Calculated properties

gas-phase ion-pair formation e⁻ + Zr(MeCp)Me(OMe) → Zr(MeCp)Me⁺ + OCH3⁻ + e⁻ | B2GP-PLYP-D3(BJ)//ωB97X-D3(BJ) (remark: not checked against measurements) | thermochemical threshold at 0 K: 9.35 eV
gas-phase ion-pair formation e⁻ + c-C3F6 → C3F5⁺ (SMILES F[C]1C(F)(F)C1(F)F) (rearranged) + F⁻ + e⁻, parent molecule: hexafluorocyclopropane | CCSD(T)//ωB97X-D3(BJ) (remark: not checked against measurements) | thermochemical threshold at 0 K: 8.30 eV
Si2 W1 [#139], Pt in an interstitial position | PBEsol on r²SCAN geometries (remark: not checked against measurements; may not be converged with the cell's size) | impurity formation energy of Pt with μ_Pt = E_bulk(Pt): 4.18 eV
reaction Al(CH3)2Cl* + RuCl4* → Al(CH3)2Cl2* + RuCl3* on the Al-terminated RuAl(100) surface | r²SCAN+rVV10//rev-vdW-DF2 (remark: this method puts whole depositions too far uphill; a bond is so stretched that an adsorbate may be little more than its pieces) | reaction energy with each species adsorbed separately: 0.03 eV
gaseous InH2(OMe), name: dihydrido(methoxo)indium | ωB97M-V//ωB97X-D3(BJ) | O 2p AO contribution to the ionized MO (vertical ionization): 75 % | H 1s AO contribution to the ionized MO (vertical ionization): 13 % | C 2p AO contribution to the ionized MO (vertical ionization): 5 % | In 5p AO contribution to the ionized MO (vertical ionization): 4 % | rms radius of the hole orbital for vertical ionization: 1.3 angstrom
amorphous Ta2O5 sandwiched between TiN(001) electrodes, model's only Ti atom bonded to five N in the electrode in a stack | PBEsol on r²SCAN geometries (remark: atoms' shifts narrowly missed their lab check; one small model of the interface) | Ti 2p binding-energy shift in the initial-state approximation with respect to the mean peak position in the electrode interior: 0.04 eV
gas-phase oxidative addition of NH3 to Rh(acac) giving RhH(acac)(NH2), acac: acetylacetonate | PW6B95-D3(BJ)//ωB97X-D3(BJ) (remark: the same calculation in ωB97M-V missed its lab check on activation energies; a ground state's spin is unsure) | ΔH‡ (298 K, singlet path, vs. separated reactants): -6.4 kJ/mol
SiH2Cl* → SiHCl* + H* on the Si-terminated C54-TiSi2(111) surface | harmonic transition-state theory on RPBE//rev-vdW-DF2 | log10 of the forward rate constant in s⁻¹ at 200 °C: 11.5 | log10 of the forward rate constant in s⁻¹ at 300 °C: 11.7 | log10 of the forward rate constant in s⁻¹ at 400 °C: 11.8 | log10 of the reverse rate constant in s⁻¹ at 300 °C, per site at unit coverages: 9.6